Calculated properties

AlN(10-10) slab with each top Al terminated by a single NH2 and each top N by a single H, Al atom (in C4H10Al; bonded to 2 C, and to 2 N of the surface) of the adsorbed product of the step N-H* + AlEt3 → N-AlEt2* + C2H6, coverage 1.08 × 10¹⁴ cm⁻² / PBEsol ΔSCF on r2SCAN+rVV10 geometries (remark: its lab check passed, but had no case like this; its calibration, in a metal, may not carry over; the product may have lower forms) / Al 2p3/2 BE (vs. E_vac of the adsorbate-free surface, one-point calibration to experiment): 76.92 eV
bare RuAl(110), surface Al atom (bonded to 6 Ru and 3 Al, and to F of the adsorbate; level with the adsorbate-free surface's top heavy atom; one of 3 alike) beside reacted SF4 (split into FS (on Ru), F (on Al) and 2 × F (on Al and Ru)), coverage 1.00 per nm² / RPBE ΔSCF on r2SCAN+rVV10 geometries (remark: its lab check passed, but had no case like this; its calibration, in a metal, may not carry over; other products may be lower) / BE(Al 2p3/2) relative to the Fermi edge with single-line experimental calibration: 72.64 eV
clean NiAl(110), surface Al atom (bonded to 6 Ni and 2 Al, and to N of the adsorbate; 0.4 Å above the adsorbate-free surface's top heavy atom; one of 2 alike) beside intact adsorbed Hf(NMe2)4, coverage 1.08 × 10¹⁴ cm⁻² / PBEsol ΔSCF on r2SCAN+rVV10 geometries (remark: its lab check passed, but had no case like this; its calibration, in a metal, may not carry over) / BE(Al 2p3/2) relative to the Fermi edge with single-line experimental calibration: 72.66 eV
clean amorphous Al2O3, surface Al atom (bonded to 5 O; 2.4 Å below the adsorbate-free surface's top heavy atom) beside reacted AlMe2Cl (split into C2H6Al (on Al and O) and Cl (on Al)), coverage 0.90 × 10¹⁴ cm⁻² / r2SCAN ΔSCF on r2SCAN+rVV10 geometries (remark: its lab check passed, but had no case like this; one small patch, and a learned potential made the glass; its calibration, in a metal, may not carry over; other products may be lower) / Al 2p3/2 BE (vs. E_vac of the adsorbate-free surface, one-point calibration to experiment): 80.06 eV
pristine Al(111), surface Al atom (bonded to 7 Al, and to O of the adsorbate; 0.3 Å above the adsorbate-free surface's top heavy atom) beside intact adsorbed MoO2Cl2, coverage 0.91 × 10¹⁴ cm⁻² / r2SCAN ΔSCF on r2SCAN+rVV10 geometries (remark: its lab check passed, but had no case like this; partly dissociated, with a bond stretched by over 18%; at best metastable, as a reacted form is lower) / BE(Al 2p3/2) relative to the Fermi edge with single-line experimental calibration: 72.75 eV / binding energy offset of the aluminum 2p3/2 photoemission peak from the substrate's own peak: 0.10 eV / Al 2p3/2 BE shift from the substrate line (initial-state part only): -0.08 eV / final-state contribution to the Al 2p3/2 core-level shift relative to the substrate peak: 0.18 eV
bare Ir(111), Al atom (in CH3Al; bonded to C, and to 3 Ir of the surface) of reacted AlHMe2 (split into CH3Al (on Ir), H (on Ir) and CH3 (on Ir)), coverage 0.98 per nm² / PBEsol ΔSCF on r2SCAN+rVV10 geometries (remark: its lab check passed, but had no case like this; its calibration, in a metal, may not carry over; other products may be lower) / BE(Al 2p3/2) relative to the Fermi edge with single-line experimental calibration: 72.40 eV
bare Si(100) slab with p(2×2) dimer buckling, Al atom (bonded to O and 2 C, and to Si of the surface) of intact adsorbed AlMe2(OiPr), coverage 0.85 × 10¹⁴ cm⁻² / r2SCAN ΔSCF on r2SCAN+rVV10 geometries (remark: its lab check passed, but had no case like this; its calibration, in a metal, may not carry over; at best metastable, as a reacted form is lower) / Al 2p3/2 BE (vs. E_vac of the adsorbate-free surface, one-point calibration to experiment): 77.82 eV
a-SiO2 with CH3 bonded to surface Si at 4.1 groups/nm², Al atom (bonded to 3 C, and to O of the surface) of intact adsorbed AlEt3, coverage 0.69 × 10¹⁴ cm⁻² / PBEsol ΔSCF on r2SCAN+rVV10 geometries (remark: its lab check passed, but had no case like this; one small patch, and a learned potential made the glass; its calibration, in a metal, may not carry over; at best metastable, as a reacted form is lower) / Al 2p3/2 BE (vs. E_vac of the adsorbate-free surface, one-point calibration to experiment): 76.89 eV
β-Si3N4(0001) surface with 6.0 NH2 and 6.0 NH groups per nm², Al atom (bonded to C and 2 Cl, and to N of the surface) of intact adsorbed AlMeCl2, coverage 0.67 × 10¹⁴ cm⁻² / HSE06 ΔSCF on r2SCAN+rVV10 geometries (remark: its lab check passed, but had no case like this; its calibration, in a metal, may not carry over) / Al 2p3/2 BE (vs. E_vac of the adsorbate-free surface, one-point calibration to experiment): 77.94 eV